Computed values

The (110) surface plane of Ta4Rh5Sb5 (I-4, no. 82) (Sb-terminated, with Rh beneath, from the bulk band edges) was studied in DFT (r2SCAN), where its electron affinity equals 3.78 eV.

The (110) surface plane of NaCl-type CeN (terminated by half a layer of CeN, with CeN beneath) was studied in DFT (r2SCAN), where its tensile surface stress averaged over directions equals 0.5 N/m.

Within hybrid DFT (HSE06), the (100) surface plane of half-Heusler ThPtSn (terminated by half a layer of Pt, with ThSn beneath, from the bulk band edges) is found to have an electron affinity of 3.31 eV.

The (010) surface plane of Ir3Si5 (P21/c, no. 14) (terminated by half a layer of Ir2Si2, with Si, 2 Ir, Si, Si, 2 Si, 2 Ir, Si, Si, Ir, 2 Si, 2 Si, Ir, Si, Si, 2 Ir, 2 Si, Si, Si, 2 Ir, Si, Ir2Si2 and Si beneath, from the bulk band edges) was studied in hybrid DFT (HSE06), where its ionization potential equals 4.95 eV.

A neutral Al vacancy in La3AlTiS7 (P63, no. 173) (μ_Al at the Al-rich limit) was studied in DFT (r2SCAN), where its unrelaxed formation energy equals 5.13 eV and its change of net moment equals -3 μB.

Within hybrid DFT (HSE06), N replacing Se in BaLaAuTeSe2 (Cmcm, no. 63) (remark: further charges may be stable) is found to have a transition level above valence band (+1/-1) of 0.20 eV and a transition level below conduction band (+1/-1) of 1.56 eV.

Within hybrid DFT (HSE06), O replacing F in YAlF6 (Fm-3m, no. 225) is found to have a transition level above valence band (+1/0) of 1.80 eV, a transition level below conduction band (+1/0) of 7.76 eV, a transition level above valence band (0/-1) of 4.80 eV and a transition level below conduction band (0/-1) of 4.76 eV.

Within r²SCAN+rVV10 with HSE06 band edges, a Cu vacancy in chalcopyrite CuGaTe2 (in the growth regime where the defect forms most readily) is found to have a formation energy with Fermi level at valence band top (charge 0) of 0.29 eV and a formation energy with Fermi level at valence band top (charge -1) of 0.32 eV.

The (10-4) surface plane of KGdGeS4 (P21, no. 4) (terminated by K (out of K2Gd2), with S, half a layer of K2Gd2, Ge, 3 S, S, 3 S, Ge, KGd2 (out of K2Gd2) and Ge beneath, from the bulk band edges) was studied in hybrid DFT (HSE06), where its ionization potential equals 4.60 eV.

The Co_Si–Si_Co double antisite in Nb4CoSi (P4/mcc, no. 124) (charge: 0) was studied in DFT (r2SCAN), where its energy to exchange two nearby atoms equals -0.45 eV.

Within DFT (r2SCAN), the (100) surface plane of orthorhombic LaTaO4 (LaTaO4-terminated, with LaTaO4 beneath, from the bulk band edges) is found to have an electron affinity of 2.25 eV.

The (111) surface plane of thortveitite-type Sc2Ge2O7 (C2/m, no. 12) (O-terminated, with O and Sc beneath, from the bulk band edges) was studied in DFT (r2SCAN), where its ionization potential equals 7.41 eV.

Within r²SCAN+U, the (010) surface plane of BaV2(P2O7)2 (P-1, no. 2) (terminated by half a layer of Ba, with O beneath) is found to have an outer atoms move out from slab middle (Ba) of -0.20 Å.

C replacing Bi in half-Heusler DyNiBi was studied in r²SCAN with HSE06 band edges (remark: 4f levels left out), where its transition level above valence band (0/-1) equals 0.01 eV and its transition level below conduction band (0/-1) equals 0.30 eV.

Within DFT (r2SCAN), Te on As's site next to a vacancy of Ga in CuAu-I ordered InGaAs2 (P-4m2) (an ordered alloy) is found to have a transition level above valence band (-1/-2) of 0.23 eV.

Within DFT (r2SCAN), the (110) surface plane of InGeSbO6 (P42nm, no. 102) (terminated by 2 O, with O beneath) is found to have a filled surface states above valence top of 0.63 eV and a tensile surface stress averaged over directions of 0.5 N/m.